H-covered Si(111), reaction BH3(g) + H* → BH2* + H2(g) (exchange with a surface group; the two bonds swap partners) at a surface Si atom, 1.15 nm² cell by ωB97M-V//r2SCAN+rVV10 (remark: not checked against measurements; a higher saddle may lie on the way; no saddle was found) => activation barrier (from the adsorbed state) 0.78 eV
amorphous SiO2 with 4.1 OH/nm², reaction O-[C4H12NSi]* + Hf(OtBu)4 → O-Hf(OtBu)3* + [C4H12NSi]OtBu (Hf(OtBu)4 = tetrakis(tert-butoxo)hafnium) at a full inhibitor layer of bis(dimethylamino)dimethylsilane (bound by SiMe2(NMe2)2 + H* → SiC4H12N* + C2H7N; 2.1 per nm²), less one molecule per cell,, simulation cell cross-section 1.45 nm² by r2SCAN+rVV10 (remark: not checked against measurements; crowded by its periodic images; from a constrained structure, not a true saddle; one patch of a glass that a learned potential made; the reference layer relaxed to a lower form; the slab has a lower form) => activation barrier (from the adsorbed state) 1.94 eV